First-principles data

We ran PBEsol on Cd$_{2}$ZnCuGe$_{2}$O$_{8}$ in Pm and found that its directional harmonic mean hole mass ⟨1/m$_{h}$*⟩⁻¹ is 2.358 mₑ and its maximum site-projected spin moment is 0.565 μ_B. When W$_{2}$Se$_{3}$Te in C2/m is calculated with PBE+D3(BJ), the directional harmonic mean hole mass ⟨1/m$_{h}$*⟩⁻¹ is 0.963 mₑ.